Calculated properties

Calculations on trigonal PtCu3Al6 (space group P3m1) (+1.2% biaxial strain in the (0001) plane) with r2SCAN meta-GGA yield a density of states N(E) averaged over approximately EF ± 0.2 eV of 0.263 states/eV per atom, a strain-induced change in total energy of 3.563 meV/atom and a direction-averaged in-plane stress σip (positive for tension) of 3.159 GPa.
Calculations on Pt5NiAu4 (space group P4/mmm) with BEEF-vdW yield a density of states N(E) averaged over approximately EF ± 0.2 eV of 0.822 states/eV per atom and a maximum local spin moment of 0.902 μB.
Calculations on rhombohedral Fe6Co (space group R-3m) with rVV10 yield a density of states N(E) averaged over approximately EF ± 0.2 eV of 0.854 states/eV per atom, a spin polarization near EF of 36.87 %, a G_VRH of 88.92 GPa, a Young's modulus (Voigt–Reuss–Hill average) of 229.9 GPa, an elastic constant C11 of 318.2 GPa and an elastic constant C12 of 129.0 GPa.
With TASK, we obtain for monoclinic HfWSe4 (space group P2/m) a density of states N(E) averaged over approximately EF ± 0.2 eV of 0.496 states/eV per atom.